Calculated properties

ordered Ga0.5Al0.5Cl2 [No. 52]
functional: HSE06
calculated E_g (direct): 5.41 eV
calculated E_g (with SOC): 5.25 eV

MgGeBr4 [R-3m]
functional: HSE06+D3
calculated bandgap energy: 3.15 eV

Hf2Se3S3 [Pm]
functional: r2SCAN+rVV10
magnetic moment per atom: 0.00 μ_B/atom

Ba4Cu [C2/m]
functional: r2SCAN+rVV10
calculated bandgap energy: 0.00 eV